Simulation summary

Formula & Case & Functional & Si-O Wiberg bond order (bond to the leaving group) & Intrinsic atomic orbital charge on the central Si [e] & Intrinsic atomic orbital charge on the leaving O [e] & Si-O Wiberg bond order (forming bond) \\
\hline
first transition state in the aqueous cleavage of the Si-O bond of Si(OH)3-OSn(OH)3 (a cluster model of a silicate of Sn) by water (helped by H3PO4) & 3 further explicit waters, etchant at 1 mol/L, associative path; at this point: Si-O forms & ωB97M-V/SMD//B3LYP-D4 & 0.74 & 1.88 & -1.01 & 0.24 \\